DFT results

The (110) surface of Cs2NiF6 (space group Fm-3m) (6.2 Å film) was studied in GGA-PBE, where its electron affinity (EA) equals 5.4 eV.